crystal, theory, remark, result
a single Ru adatom on Ir(111) with a quarter monolayer of C, RPBE, not checked against measurements; the added element's arrangement is assumed, hopping barrier along the easiest diffusion direction 1.426 eV
adsorbed Mo monomer on Au(111) stretched biaxially by 3%, DFT-PBEsol, "not checked against measurements; the adatom is only metastable, as it can enter the surface; the adatom is metastable, as it's lower once it enters or rearranges the surface; functionals disagree on its spin", hopping barrier along the easiest diffusion direction 0.115 eV; activation barrier for atomic exchange between the adatom and the surface layer 0.208 eV
Sb monomer on Ta(110), RPBE, the same calculation in r2SCAN+rVV10 missed its lab check on barriers, hopping barrier along the easiest diffusion direction 0.435 eV
Rh monomer on Pt(100), r2SCAN+rVV10, this method missed its lab check on barriers; functionals disagree on its spin, hopping barrier along the easiest diffusion direction 1.154 eV; activation barrier for atomic exchange between the adatom and the surface layer 0.487 eV
single Mo adatom on Al(111) with W in a quarter of its top layer, r2SCAN+rVV10, "not checked against measurements; a lower route may have been missed; the adatom is partly embedded, or the surface buckles under it; the added element's arrangement is assumed", hopping barrier along the easiest diffusion direction 1.704 eV; activation barrier for atomic exchange between the adatom and the surface layer 0.866 eV
N on 1L 1T-SnS2 (one adsorbed atom), HSE06//r2SCAN+rVV10, "the same calculation in r2SCAN+rVV10 missed its lab check on barriers; the adatom is metastable, as it's lower once it enters or rearranges the surface; it may sink or react before it hops", hopping barrier along the easiest diffusion direction 1.171 eV
"Al/TaC(100) (single adatom, bare surface)", RPBE, the same calculation in r2SCAN+rVV10 missed its lab check on barriers, hopping barrier along the easiest diffusion direction 0.373 eV
single tungsten adatom on copper (111) subjected to 3% in-plane biaxial compression, RPBE, not checked against measurements, hopping barrier along the easiest diffusion direction 0.028 eV
"single In adatom on bare α-quartz SiO2(0001), closed by siloxane bridges", DFT-PBEsol, the same calculation in r2SCAN+rVV10 missed its lab check on barriers, hopping barrier along the easiest diffusion direction 0.057 eV
Ti monomer on Pd(100), DFT-PBEsol, "the same calculation in r2SCAN+rVV10 missed its lab check on barriers; the adatom is metastable, as it's lower once it enters or rearranges the surface", hopping barrier along the easiest diffusion direction 1.322 eV; activation barrier for atomic exchange between the adatom and the surface layer 0.472 eV
single Fe atom adsorbed on monolayer hexagonal BN, r2SCAN+rVV10, this method missed its lab check on barriers, hopping barrier along the easiest diffusion direction 0.015 eV
a single Mg adatom on bare TiN(100), r2SCAN+rVV10, this method missed its lab check on barriers; the program warned about an electronic state, hopping barrier along the easiest diffusion direction 0.329 eV
adsorbed Ag monomer on Rh(111) stretched biaxially by 3%, DFT-PBEsol, not checked against measurements, hopping barrier along the easiest diffusion direction 0.100 eV
"Ga/GaAs(110) (single adatom, bare surface)", r2SCAN+rVV10, this method missed its lab check on barriers, "hopping barrier along the easiest diffusion direction 0.144 eV; Ed (hopping, second easiest direction) 0.590 eV"
adsorbed Ag monomer on Co(0001) stretched biaxially by 3%, r2SCAN+rVV10, not checked against measurements, hopping barrier along the easiest diffusion direction 0.049 eV
"single W adatom on bare WC(0001), ending in W", r2SCAN+rVV10, this method missed its lab check on barriers, hopping barrier along the easiest diffusion direction 0.495 eV
single Pt atom adsorbed on monolayer MoTe2, HSE06//r2SCAN+rVV10, the same calculation in r2SCAN+rVV10 missed its lab check on barriers, hopping barrier along the easiest diffusion direction 0.661 eV
"O/NiAl(110) (single adatom, bare surface)", rev-vdW-DF2, the same calculation in r2SCAN+rVV10 missed its lab check on barriers, hopping barrier along the easiest diffusion direction 0.933 eV
a single W adatom on bare TiC(100), r2SCAN+rVV10, this method missed its lab check on barriers, hopping barrier along the easiest diffusion direction 1.272 eV
"single W adatom on bare CoSi2(111), ending in a Si-Co-Si trilayer", rev-vdW-DF2, the same calculation in r2SCAN+rVV10 missed its lab check on barriers, hopping barrier along the easiest diffusion direction 2.731 eV
Ni₁ on 3% biaxially strained (tensile) monolayer MoS2, r2SCAN+rVV10, this method missed its lab check on barriers, hopping barrier along the easiest diffusion direction 0.817 eV
Zr monomer on Ag(111), RPBE, the same calculation in r2SCAN+rVV10 missed its lab check on barriers, hopping barrier along the easiest diffusion direction 0.022 eV
isolated Sn adatom on H-terminated 4H-SiC(0001) (one H per topmost Si), r2SCAN+rVV10, this method missed its lab check on barriers, hopping barrier along the easiest diffusion direction 0.155 eV
Ru₁ on 3% biaxially strained (tensile) monolayer WSe2, r2SCAN+rVV10, this method missed its lab check on barriers, hopping barrier along the easiest diffusion direction 1.040 eV
adsorbed Mo monomer on Ti(0001) stretched biaxially by 3%, DFT-PBEsol, not checked against measurements; a lower route may have been missed; functionals disagree on its spin, hopping barrier along the easiest diffusion direction 0.215 eV
Hf monomer on W(110), r2SCAN+rVV10, this method missed its lab check on barriers, hopping barrier along the easiest diffusion direction 0.528 eV
P monomer on Mo(100), DFT-PBEsol, the same calculation in r2SCAN+rVV10 missed its lab check on barriers, hopping barrier along the easiest diffusion direction 1.698 eV
Ni monomer on Nb(100), DFT-PBEsol, the same calculation in r2SCAN+rVV10 missed its lab check on barriers, hopping barrier along the easiest diffusion direction 0.998 eV; activation barrier for atomic exchange between the adatom and the surface layer 1.134 eV
"a single Pd adatom on bare NiSi(010), in the setting Pnma, whose b is the shortest axis", rev-vdW-DF2, "the same calculation in r2SCAN+rVV10 missed its lab check on barriers; probably depends on the cell's size; the thin slab distorts; the surface is metastable, as it has a lower form", hopping barrier along the easiest diffusion direction 0.499 eV
Ru self-adatom on Ru(0001) in the presence of 0.25 ML Cl, r2SCAN+rVV10, "not checked against measurements; the search for paths was incomplete; a lower route may have been missed; the adatom is metastable, as it's lower once it enters or rearranges the surface; it may sink or react before it hops; the slab's magnetism may be an artefact; the added element's arrangement is assumed", hopping barrier along the easiest diffusion direction 0.510 eV
individual Cl adatom on the bare Ta-terminated (0001) face of θ-phase TaN, RPBE, the same calculation in r2SCAN+rVV10 missed its lab check on barriers, hopping barrier along the easiest diffusion direction 0.342 eV
a single Al adatom on bare MgO(100), rev-vdW-DF2, the same calculation in r2SCAN+rVV10 missed its lab check on barriers, hopping barrier along the easiest diffusion direction 0.379 eV